DFT results

| Compound | Space group | Case | Theory | Result |
|---|---|---|---|---|
| La₃NiGeS₇ | P1 | - | DFT-r2SCAN | VBM-referenced center of mass of the occupied Ge 4s partial DOS -10.84 eV; 4p-projected electron count per Ge site in the occupied bands 2.1; 3p-projected electron count per S site in the occupied bands 4.6; VBM-referenced center of mass of the occupied S 3p partial DOS -3.17 eV |
| Co₄GaS₈ | F4̄3m | - | DFT-r2SCAN | intraband plasma frequency 1.09 eV; Fermi-surface rms average of vF 0.99 ×10⁵ m/s; product of electrical resistivity ρ and carrier mean free path λ 44.9 ×10⁻¹⁶ Ω m²; spin polarization P of the electric current -89 % |
| Ba₂UZrO₆ | C2/m | - | r2SCAN+U | conduction-band density-of-states effective mass 4.6 m0; effective conduction band density of states (300 K) 2.5e+20 cm^-3; energy of the next same-spin conduction band above the lowest conduction band 0.00 eV; valence-band hole effective mass 8.0 m0; hole density-of-states effective mass 6.8 m0; effective density of states at the valence band edge at 300 K 4.4e+20 cm^-3 |
| CoNi4Ru | C2/m | - | DFT-r2SCAN | enthalpy of formation 0.1 eV per atom |
| EuAg | Pnma | 151Eu Mössbauer spectrum | DFT-r2SCAN | isomeric shift of Eu referred to EuF₃ -7.3 mm/s; electric quadrupole interaction parameter eQV_zz for europium 7.15 mm/s; electric field gradient Vzz at Eu 5.69 ×10²¹ V/m²; electric field gradient asymmetry η at the europium nucleus 0.62 |
| BaAuIn2Sn | Imm2 | - | DFT-r2SCAN | CIELAB lightness 79; colour parameter a* 3; b* value -2; chroma in the CIE L*a*b* colour space 4 |
| Fe₂O(CO₃)₂ | P321 | - | r2SCAN+U | hole effective mass mh* in the (001) plane 8.8 m0; hole effective mass along the c axis 7.6 m0 |
| RbKFe₂I₈ | C2/m | - | r2SCAN+U+rVV10 shifted to the HSE06 gap | refractive index along the c axis at 589 nm 2.29; refractive index at 589 nm for light polarized along b 2.30; refractive index n at 589 nm for polarisation normal to (100) 2.40 |
| GdPoAt | Pmmn | - | r2SCAN+rVV10 | magnitude of the Gd spin magnetic moment with spin-orbit coupling 7.01 μ_B |
| Co7Ga3 | C2/m | - | DFT-r2SCAN | C44 119 GPa; C55 95.7 GPa; C66 63.0 GPa; C15 16.9 GPa; C25 34.3 GPa; C35 -46.3 GPa |
| MgAuZn | I4mm | - | DFT-r2SCAN | Au 5d partial density of states at the Fermi level per eV per Au atom 0.037; Zn 3d partial density of states at the Fermi level per eV per Zn atom 0.003 |
| CdMoF6 | R-3 | - | r2SCAN+U | conduction-band density-of-states effective mass 22 m0; effective conduction band density of states (300 K) 2.6e+21 cm^-3; energy of the next same-spin conduction band above the lowest conduction band 1.94 eV; opposite-spin CB edge relative to the overall CB minimum 1.14 eV; valence-band hole effective mass 8.6 m0; hole density-of-states effective mass 13 m0 |